r2SCAN+D3(BJ) predicts that I_Br in Br3 Rh1 Te6 (space group R-3c) (substitution level 1/12) has a unit-cell parameter a of 14.85 angstrom, a cell length c of 9.831 angstrom, an average bond length at the dopant site (2 nearest neighbors) of 3.068 angstrom and a relative change in mean atomic volume of 0.975 %.
HSE06 gives the (100) surface of AgTeI (space group C2/m) (10.9 Å film) a calculated VBM–CBM gap of 0.96 eV.
HSE06 predicts that a (010) film of Ta2NbAsP2 (about 15 Å thick ({10-10} on the underlying hexagonal axes)) has a vacuum work function of 4.07 eV.
LC-ωPBE gives Er_Al (4-fold site) in θ-alumina (space group C2/m) (substitution level 1/24) a calculated ε(lowest unoccupied) − ε(highest occupied) of 11.20 eV, a cell spin magnetic moment of 3 Bohr magnetons and a maximum local spin moment of 2.955 Bohr magnetons.